bare α-Al2O3(0001), surface Al atom (bonded to 3 O, and to Cl of the adsorbate; 0.5 Å above the adsorbate-free surface's top heavy atom) beside reacted WOCl4 (split into Cl2OW (on Al and O) and 2 × Cl (on Al)), coverage 0.73 per nm²; r2SCAN+rVV10 (remark: other products may be lower); shortest bond length Al-O 1.75 Å; longest bond length Al-O 1.77 Å; bond length Al-Cl (to the adsorbate) 2.13 Å